First-principles data

[r²SCAN+rVV10] C4H18Cl6Hg3N2O2S2 (space group P-1, no. 2): in-plane electron mass = 1.1 m_0, electron DOS effective mass = 1.4 m_0, conduction band effective density of states Nc at room temperature = 4e+19 cm^-3, energy offset of the second conduction band from the first = 0.60 eV, hole effective mass mh* = 4.2 m_0, intralayer hole effective mass = 3.5 m_0
[r²SCAN+rVV10] TcBr4 (space group P2/c): spacing between the uppermost valence band and the next one of like spin = 0.00 eV
[DFT (r2SCAN)] intermetallic Cu4AgAu5 (space group P4/mmm, no. 123): bulk modulus K = 150 GPa
[r²SCAN+U shifted to the HSE06 gap] magnesium manganese vanadium oxide Mg6MnVO8 (space group P4/mmm, no. 123): refractive index extrapolated to infinite wavelength = 1.83, ε_inf = 3.35, index of refraction n for 589 nm light = 1.86, static electronic birefringence = 0.062, 589 nm birefringence = 0.082, Abbe number = 34
[DFT (r2SCAN)] W5Mo3 (space group P4/mmm): L* (CIELAB colour) = 80, a* (CIELAB colour) = 0.00, color parameter b* = 2, CIELAB chroma = 2
[DFT (r2SCAN)] La2CuS4 (space group P21/m): dNN(Cu–S) = 2.24 Å, dNN(La–S) = 2.86 Å
[DFT (r2SCAN)] hafnium gold phosphide Hf2AuP (space group R-3m, no. 166): average atomic basin volume of hafnium from Bader analysis = 13.9 Å3, average atomic basin volume of gold from Bader analysis = 27.7 Å3, average atomic basin volume of phosphorus from Bader analysis = 21.8 Å3
[r²SCAN+rVV10] potassium silver telluride K3AgTe4 (space group Immm, no. 71): Fermi-level density of states g(EF) in the presence of SOC = 0.30 per eV per atom
[DFT (r2SCAN)] hafnium vanadium phosphide HfV6P4 (space group P-6m2, no. 187): Hf magnetic moment = 0.10 μB
[DFT (r2SCAN)] intermetallic ZrTa2Mo (space group Immm, no. 71): unscreened Drude ħω_p = 5.86 eV, minimum unscreened plasma energy over polarizations = 5.05 eV, lowest bulk plasmon energy = 13.59 eV, negative of the ratio of the real to the imaginary part of the permittivity at 633 nm = 0.09, total solar absorptance of an opaque surface = 38 %, visible light transmittance of a 10 nm film = 24 %
[DFT (r2SCAN)] intermetallic CaAu2Al2 (space group P4/nmm, no. 129): bulk modulus K = 90 GPa
[DFT (r2SCAN)] intermetallic FeZn (space group Pmma, no. 51): ρλ product along the least favorable axis = 20.5 ×10⁻¹⁶ Ω m²
[DFT (r2SCAN)] Ni2Ba2Ge2N (space group C2/m, no. 12): atomic volume = 21.6 Å^3/atom
[DFT (r2SCAN)] Y2O2(CO3) (space group C2/c): splitting of the top two valence bands = 0.00 eV
[DFT (r2SCAN)] intermetallic Zr3RhIr2 (space group Immm, no. 71), 193Ir Mössbauer effect: Ir isomer shift relative to Ir metal = 2.27 mm/s
[DFT (r2SCAN)] tantalum ruthenium arsenide Ta2Ru5As (space group Pbam, no. 55), 99Ru Mössbauer effect: mean isomer shift δ with respect to metallic ruthenium = -0.19 mm/s
[DFT (r2SCAN)] Ti4CP2N (space group P-3m1, no. 164): avg. Bader charge (Ti) = 1.63 e, avg. Bader charge (C) = -1.97 e, avg. Bader charge (P) = -1.36 e, avg. Bader charge (N) = -1.86 e
[r²SCAN+U] FeNiTeO6 (space group P4_2nm, no. 102): spacing between the uppermost valence band and the next one of like spin = 0.00 eV
[DFT (r2SCAN)] intermetallic Nb12WSn3 (space group Pmmm, no. 47): abs. cross section per particle volume (small sphere in water, 400–700 nm) = 12 μm²/μm³, abs. cross section per particle volume (small sphere in water, 700–1350 nm) = 3.5 μm²/μm³
[r²SCAN+rVV10] C13H9CdN5S5 (space group P-1, no. 2): hole effective density of states (Nv) at room temperature = 1.2e+21 cm^-3, splitting of the top two valence bands = 0.00 eV
[DFT (r2SCAN)] intermetallic Mg3PtAu2Ga3 (space group P-62m, no. 189): electron occupation of the 5d subshell per platinum atom = 9.0, centroid of the occupied Pt 5d PDOS (EF = 0) = -3.97 eV, electron occupation of the 5d subshell per gold atom = 9.7, centroid of the occupied Au 5d PDOS (EF = 0) = -5.35 eV, electron occupation of the 4s subshell per gallium atom = 1.4, centroid of the occupied Ga 4s PDOS (EF = 0) = -6.45 eV
[DFT (r2SCAN)] zirconium niobium boride ZrNbB4 (space group Immm, no. 71): stiffness coefficient c44 = 248 GPa, stiffness coefficient c55 = 245 GPa, stiffness coefficient c66 = 249 GPa
[DFT (r2SCAN)] intermetallic Zr2Cu3Al (space group P6_3/mmc, no. 194): Zr 4d contribution to N(EF) in states per eV per Zr atom = 1.23, Cu 3d contribution to N(EF) in states per eV per Cu atom = 0.14, Al 3p contribution to N(EF) in states per eV per Al atom = 0.35
[DFT (r2SCAN)] scandium oxide ScO (space group P6_3/m, no. 176): L* (CIELAB colour) = 62, a* (CIELAB colour) = -3, color parameter b* = 11, CIELAB chroma = 11
[DFT (r2SCAN)] intermetallic Zr8Co2Ru (space group C2/m, no. 12): Ru NQCC (absolute value) = 34.9 MHz, highest ν_NQR(Ru) = 10.2 MHz
[DFT (r2SCAN)] barium silver scandium sulfide BaAgScS3 (space group P2_1/m, no. 11): electron DOS effective mass = 0.74 m_0, conduction band effective density of states Nc at room temperature = 1.6e+19 cm^-3, energy offset of the second conduction band from the first = 0.33 eV, hole effective mass mh* = 0.89 m_0, mh* (DOS) = 1.2 m_0, hole effective density of states (Nv) at room temperature = 3.2e+19 cm^-3
[DFT (r2SCAN)] calcium indium oxide Ca6In2O (space group Fm-3m, no. 225): real part of the dielectric constant at a wavelength of 633 nm = -3.7, imaginary part of the dielectric constant at a wavelength of 633 nm = 18
[r²SCAN+rVV10] CdCs2I3Br (space group Immm, no. 71): effective electron mass in the b direction = 0.36 m_0, electron effective mass along the a axis = 0.42 m_0, me*[001] = 0.92 m_0
[DFT (r2SCAN)] manganese nickel copper nitride MnNi2CuN (space group P4/mmm, no. 123): reflectivity at 450 nm = 43 %, reflectivity at 550 nm = 45 %, reflectivity at 633 nm = 55 %, reflectivity at 650 nm = 54 %
[DFT (r2SCAN)] intermetallic HfPt6Sn (space group P4/mmm, no. 123): atomic volume = 16.2 Å^3/atom
[r²SCAN+U] BaFeNpO5 (space group C2/c): Fe magnetic moment = 3.31 μB, Np magnetic moment = 1.12 μB
[r²SCAN+rVV10] C15H15Cl2N5OPd (space group P-1, no. 2): Vzz(O) = -15.2 ×10²¹ V/m², O-site field-gradient asymmetry parameter = 0.12, O NQCC (absolute value) = 9.39 MHz, highest ν_NQR(O) = 2.81 MHz